tungsten (110) surface with an ordered (2×1) oxygen adlayer in three-fold hollows at half-monolayer coverage, reaction Hf(NMe2)4 → C8H23HfN4* + H* (by C-H scission, on the surface's metal atoms; Hf(NMe2)4 = tetrakis(dimethylamido)hafnium) at a full inhibitor layer of butanethiol (bound by BuSH → C4H9S* + ½ H2; 5.3 per nm²), less one molecule per cell,, cell footprint 1.70 nm² by r2SCAN+rVV10 (remark: not checked against measurements; a product has no bond to the surface, and might desorb; the reference layer relaxed to a lower form) => reaction energy (from the separated reactants to the adsorbed products) 0.31 eV